SevenNet-0 (machine-learned potential) run on MgSn4S3Se2 (space group Cm) finished: minimum optical phonon frequency ω_min at the Γ point (imaginary modes negative) = 24.35 cm-1
MACE-MPA-0 (machine-learned potential) run on Pb1 S4 Se1 Zn4 (space group R3m) finished: minimum optical phonon frequency ω_min at the Γ point (imaginary modes negative) = 14.20 cm-1
DFT-PBE run on Hf1 Ru1 Se4 (space group P4/mmm) finished: minimum optical phonon frequency ω_min at the Γ point (imaginary modes negative) = 75.76 cm-1
DFT-PBEsol run on CuAu-type In₀.₅Ga₀.₅P, [110] axis strained by +1.5%, remaining dimensions unchanged finished: minimum optical phonon frequency ω_min at the Γ point (imaginary modes negative) = 80.48 cm-1
MACE-MPA-0 (machine-learned potential) run on As1 Mn1 Pt1 (space group P4₂/mmc) finished: minimum optical phonon frequency ω_min at the Γ point (imaginary modes negative) = 51.22 cm-1
EAM (force field) run on Co2PtNi2 (space group R3m) finished: minimum optical phonon frequency ω_min at the Γ point (imaginary modes negative) = 57.21 cm-1
r²SCAN+rVV10 run on 2H-MoTe₂, pressurized to 1 GPa finished: minimum optical phonon frequency ω_min at the Γ point (imaginary modes negative) = 27.24 cm-1
DFT-PBEsol run on ordered In₀.₅Sc₀.₅N (space group P-4m2), +1% isotropic strain within the (001) plane finished: minimum optical phonon frequency ω_min at the Γ point (imaginary modes negative) = 164.6 cm-1, average high-frequency dielectric constant = 6.924
PET-OMat-S (machine-learned potential) run on Cu2 S4 W1, sheet, both in-plane lattice constants changed by +1% finished: minimum optical phonon frequency ω_min at the Γ point (imaginary modes negative) = 90.68 cm-1
rev-vdW-DF2 run on Pt1 Te2 (space group P-3m1), +1% axial strain in the [0001] direction finished: minimum optical phonon frequency ω_min at the Γ point (imaginary modes negative) = 101.7 cm-1
MACE-MPA-0 (machine-learned potential) run on Co4 Mo1 Ta1 (space group P-6m2) finished: minimum optical phonon frequency ω_min at the Γ point (imaginary modes negative) = 73.94 cm-1
PET-MAD-S 1.6 (machine-learned potential) run on La1 Ru3 Si2 (space group P6/mmm) finished: minimum optical phonon frequency ω_min at the Γ point (imaginary modes negative) = 64.86 cm-1
DFT-PBEsol run on Sn3Si3N8 (space group P-6) finished: minimum optical phonon frequency ω_min at the Γ point (imaginary modes negative) = -125.8 cm-1, average high-frequency dielectric constant = 5.449, zero-frequency electronic refractive index (directional average) = 2.334
PET-MAD-S 1.6 (machine-learned potential) run on Al1 Ba1 H1 Si1 (space group P3m1) finished: minimum optical phonon frequency ω_min at the Γ point (imaginary modes negative) = 140.0 cm-1
DFT-PBE run on ordered Ga₀.₅Al₀.₅As (space group P-4m2), in the unit cell of GaAlP₂ finished: minimum optical phonon frequency ω_min at the Γ point (imaginary modes negative) = 62.66 cm-1, average high-frequency dielectric constant = 10.45
DFT-PBE run on Ag1 Al2 Cu1 S4 (space group I-4) finished: minimum optical phonon frequency ω_min at the Γ point (imaginary modes negative) = 51.86 cm-1